DFT results

Formula  Symmetry  Case  Theory  Remark  Result
reaction Ni(CH2CHCH2)(Cp)* + H* → Ni(CH2CHCH2)* + CpH* on Ni/Si-terminated NiSi(010) (axes b < a < c)  -  -  optB88-vdW//rev-vdW-DF2  the same calculation in rev-vdW-DF2 missed its lab check; the path may rise further; only an estimate, as no saddle converged  transition-state energy relative to the separately adsorbed reactants 0.76 eV
a-InGaZnO4  -  O atom (bonded to 1 In, 1 Ga and 1 Zn; 2.87 Å from the defect) at an O vacancy (charge 0; the missing O was bonded to 1 Ga and 2 Zn; nearest metals Ga at 1.5 Å, Zn at 1.5 Å, Zn at 2.2 Å, Ga at 3.2 Å and Ga at 3.6 Å)  HSE06 on r²SCAN geometries  such values missed their lab check; a learned potential made the glass  ¹⁷O NMR quadrupolar coupling parameter C_Q 5.44 MHz
Ru cluster with 4 atoms on Mo(110)  -  most stable cluster geometry obtained, surface reaction not included  RPBE  the same calculation in r2SCAN+rVV10 missed its lab check  Eb = [n E_adatom/slab − E_cluster/slab − (n − 1) E_slab]/n 0.05 eV; binding energy of one atom to the rest of the adsorbed cluster, relative to an isolated adatom (positive if bound) 0.13 eV; per-atom energy with the bulk metal as zero 0.16 eV; average energy per atom needed to remove all atoms of the cluster from the surface to vacuum as free atoms 5.82 eV; fragmentation energy, N → 2 + 2 atoms, both fragments adsorbed 0.34 eV
ion-pair production in the gas phase (e + SnBrI3 → SnI3⁺ + Br⁻ + e)  -  -  CCSD(T)//ωB97X-D3(BJ)  not checked against measurements  thermodynamic energy threshold E_thr at 0 K 7.25 eV
antimony-doped wurtzite AlN (8.33% of cation sites)  -  stress-free, Al44Sb4N48 SQS supercell, one configuration, monodomain  DFT-LDA  not checked against measurements  piezoelectric tensor element e33 0.97 C m⁻²; piezoelectric tensor element e31 -0.52 C m⁻²; piezoelectric tensor element e15 -0.13 C m⁻²; clamped-film piezoelectric coefficient e31,f -0.81 C m⁻²
free-standing (001) slab of polar orthorhombic (Pca21) HfO2 with 6 cation layers  -  1×2 slab, polar c axis, OH⁻ and H⁺ adsorbed on the positive and negative faces respectively, 1 of each per 52 Å² cell  r²SCAN on r²SCAN+rVV10 geometries  not checked against measurements; sensitive to the arrangement of H  difference in vacuum energy level, positively poled face minus negatively poled face 0.75 eV
isolated neutral F–As atom pair  -  head-on approach along the lowest potential curve found, at the stated c.m. energy  scalar-relativistic LDA  not checked against measurements  r_min at 1 eV 1.296 Å; r_min at 3 eV 1.256 Å; r_min at 10 eV 1.163 Å; r_min at 30 eV 1.025 Å; r_min at 100 eV 0.831 Å; r_min at 300 eV 0.624 Å
Si(100)-(2×1)-H phase with all dimers doubly occupied as H–Si–Si–H  -  band of the Si-H stretch of SiH bonded to three Si (2 modes per cell) at the reacting site after the step Si-H* + RuCp2 → Si-Ru(C5H5)* + CpH, cell area 1.2 nm²  r²SCAN+rVV10  the product may have lower forms  average bond length for the stretching mode 1.496 Å; bond-projected interatomic force constant in Cartesian coordinates 15.7 eV/Å²
gas-phase dissociation CrO2HEt⁻ (rearranged) → CrO2H⁻ + C2H5  -  -  ωB97M-V//ωB97X-D3(BJ)  not checked against measurements; unsure, as CCSD(T) disagrees; the double hybrid and the other functionals disagree  0 K dissociation energy 1.85 eV
amorphous In-Ga-Zn-O (In:Ga:Zn = 3:2:1)  -  In atom (neighbours O at 2.11, 2.13, 2.17, 2.18, 2.20 and 2.61 Å; nearest metal Zn at 3.14 Å; 3.73 Å from the defect) at an O vacancy (charge +1; the missing O was bonded to 2 In and 2 Ga; nearest metals In at 2.1 Å, Ga at 2.3 Å, In at 2.3 Å, Ga at 2.4 Å and In at 3.0 Å)  r2SCAN meta-GGA  not checked against measurements; a learned potential made the glass; it may ionize in a larger cell; this method's Ga and In couplings were 30 to 70% too small in two measured radicals; the isotropic part lacks core polarization; this form is never the stable one in HSE06  ¹¹⁵In Fermi contact hyperfine coupling 212 MHz; smallest-magnitude principal value of the ¹¹⁵In hyperfine tensor 212 MHz; ¹¹⁵In hyperfine coupling tensor principal component (intermediate in magnitude) 212 MHz; strongest principal hyperfine coupling to the indium-115 nucleus 213 MHz
rock salt magnesium oxide  -  complex of a H interstitial defect and a H interstitial defect, charge -1, spin 1/2, about D2h symmetry, nucleus: O with 4 Mg at 1.90 to 2.04 Å and 2 H at 2.02 Å, 2.02 Å from the atom with the most spin, mean of 2 alike  r²SCAN on HSE06 geometries  this charge is never the stable one  CQ(¹⁷O) 3.13 MHz; spin density integrated over the atom's Voronoi cell 0.033 electrons
an isolated pair of neutral K and Cu atoms  -  lowest electronic state found, classical scattering by the repulsive part of the potential, K striking Cu at rest, by laboratory energy  scalar-relativistic r²SCAN  not checked against measurements  Sn at 162 eV 242 eV Å²; Sn at 485 eV 430 eV Å²; Sn at 1615 eV 765 eV Å²; Sn at 4846 eV 1120 eV Å²
low-cristobalite SiO2(101) with 4.9 single silanol groups per square nanometre  -  reaction O-Hf(NEt2)3* → O-Hf(NHEt)(NEt2)2* + CH2=CH2 (alkene elimination; following O-H* + Hf(NEt2)4 → O-Hf(NEt2)3* + HNEt2; the grafted Hf is bonded to one O and one OH of the surface), 1.63 nm² surface cell  HSE06-D3(BJ)//r²SCAN+rVV10  not checked against measurements  reaction energy to the separated products 1.25 eV; best-site reaction energy, products separated 0.87 eV; surface reaction energy excluding product desorption 0.86 eV; energy needed to release the adsorbed product into the gas phase 0.40 eV
alpha-alumina  R-3c, rhombohedral  B dopant on an O site  HSE06 hybrid DFT  -  full width at half maximum of the emission band at 300 K for hole capture at charge +1 0.92 eV
zinc-blende SiGe  F-43m  S on Si's site, an ordered alloy, net spin 0 μB at charge +2 and 1 μB at charge +1  HSE06 hybrid DFT  such energies were too low in their lab check  photon energy of vertical emission on electron capture at charge +2, if radiative 0.64 eV; vertical electron photoionization energy of the defect in charge state +1 0.71 eV; vertical emission energy for radiative hole capture at charge state +1 0.38 eV; optical ionization energy (vertical) for hole detrapping from charge +2 0.45 eV
isolated neutral F–Ge atom pair  -  spin treatment: unrestricted, state: lowest found  scalar-relativistic r²SCAN  -  expectation value of the S² operator with the atoms 1 Å apart 0.76; expectation value of the S² operator with the atoms 1.1 Å apart 0.76; expectation value of the S² operator with the atoms 1.2 Å apart 0.76; expectation value of the S² operator with the atoms 1.3 Å apart 0.76; expectation value of the S² operator with the atoms 1.4 Å apart 0.76; expectation value of the S² operator with the atoms 1.5 Å apart 0.76